Crystal	System	Method	Remark	Lowest single-hop barrier (charge -1, F moves to another place) [eV]
F_i in a melt-quenched a-InGaZnO₄ model, dT/dt = -270 K/ps during the quench	mean of the values at the individual sites	HSE06 (relaxed in HSE06)	a learned potential made the glass; not checked against measurements; a lower hop is often missed; one hop doesn't show how mobile it is	0.95